Computed values

DFT (r2SCAN) predicts that an O atom (bonded to 1 Ga and 2 Zn; 3.97 Å from the defect) at an O vacancy (charge 0; the missing O was bonded to 1 In, 1 Ga and 1 Zn; nearest metals Zn at 1.6 Å, Ga at 1.9 Å, In at 1.9 Å, Ga at 2.6 Å and Ga at 3.0 Å) in InGaZnO<sub>4</sub> in the amorphous phase (remark: not checked against measurements; a learned potential made the glass; with the core hole its sign may differ) has an initial-state O 1s core-level binding energy shift relative to the O average in the defect-free film of -0.29 eV and a defect-induced initial-state shift in the O 1s binding energy of the same atom of -0.09 eV.

DFT (r2SCAN) predicts that an O vacancy holding two H (charge +2) in amorphous In-Ga-Zn oxide (In:Ga:Zn = 1:2:1) (remark: not checked against measurements; a learned potential made the glass; without the cell's charged background, about 0.2 eV higher per unit of positive charge; with the core hole its sign may differ; some sites include a lasting rearrangement of the glass) has an initial-state O 1s core-electron binding energy shift (ΔCEBE) from the same atoms in the defect-free host, averaged over non-hydroxyl O within 4 Å of the defect, mean of 4 sites sampled of 0.17 eV, a minimum over 4 defect sites of the mean initial-state O 1s core-level binding-energy shift of non-hydroxyl O atoms within 4 Å of the defect, relative to the same atoms without the defect of 0.07 eV and an initial-state O 1s binding energy shift (averaged over non-hydroxyl O within 4 Å of the defect, relative to the same atoms in the defect-free structure, maximum of 4 sites) of 0.36 eV.